{"compound": "ordered Mg₀.₂₅Cd₀.₂₅Zn₀.₅Se", "space_group": "#121", "method": "MACE-MPA-0 (machine-learned potential)", "C44 [GPa]": 27.50, "VRH Poisson's ratio": 0.325, "polycrystalline P-wave velocity [km/s]": 3.985, "speed of sound (shear waves, polycrystal) [km/s]": 2.030, "θ_D from the mean sound velocity [K]": 228.4}
{"compound": "AuPd₂Pt", "space_group": "#123", "method": "EAM (force field)", "C44 [GPa]": 60.46, "VRH Poisson's ratio": 0.392, "polycrystalline P-wave velocity [km/s]": 4.050, "speed of sound (shear waves, polycrystal) [km/s]": 1.709, "θ_D from the mean sound velocity [K]": 231.8}
{"compound": "RuRbF₆", "space_group": "#166", "method": "r2SCAN meta-GGA", "C44 [GPa]": 4.20, "highest spin magnetic moment among all atomic sites [μ_B]": 2.186, "polycrystalline P-wave velocity [km/s]": 2.940}
{"compound": "Al₂SbBi", "space_group": "#166", "method": "PET-OMat-S (machine-learned potential)", "C44 [GPa]": 29.87, "VRH Poisson's ratio": 0.365, "polycrystalline P-wave velocity [km/s]": 3.489, "speed of sound (shear waves, polycrystal) [km/s]": 1.608, "θ_D from the mean sound velocity [K]": 184.5}
{"compound": "Pd₈Ge", "space_group": "#139", "method": "GFN1-xTB (tight binding)", "remark": "doubtful: it relaxed to a cell whose proportions differ from the given one's by over 8%", "C44 [GPa]": 39.89, "VRH Poisson's ratio": 0.440, "polycrystalline P-wave velocity [km/s]": 3.798, "speed of sound (shear waves, polycrystal) [km/s]": 1.240, "θ_D from the mean sound velocity [K]": 169.0}
{"compound": "InAs", "space_group": "#186", "system": "on the lattice of InSb", "method": "r2SCAN meta-GGA", "C44 [GPa]": 19.80, "VRH Poisson's ratio": 0.043, "polycrystalline P-wave velocity [km/s]": 3.201, "speed of sound (shear waves, polycrystal) [km/s]": 2.212, "θ_D from the mean sound velocity [K]": 218.6, "observed": "unstrained InAs (F-43m): Poisson's ratio = 0.3, longitudinal speed of sound = 4.35 km/s, transverse speed of sound = 2.35 km/s; unstrained InAs (zincblende, F-43m): Debye temperature = 251 K (0 K, from elastic constants)"}
{"compound": "CuPd₆", "space_group": "#148", "method": "PET-MAD-S 1.6 (machine-learned potential)", "C44 [GPa]": 36.48, "VRH Poisson's ratio": 0.382, "polycrystalline P-wave velocity [km/s]": 4.455, "speed of sound (shear waves, polycrystal) [km/s]": 1.947, "θ_D from the mean sound velocity [K]": 268.3}
{"compound": "Ti₂LaNaO₆", "space_group": "#123", "method": "MACE-MPA-0 (machine-learned potential)", "C44 [GPa]": 86.46, "VRH Poisson's ratio": 0.284, "polycrystalline P-wave velocity [km/s]": 8.029, "speed of sound (shear waves, polycrystal) [km/s]": 4.411, "θ_D from the mean sound velocity [K]": 640.1}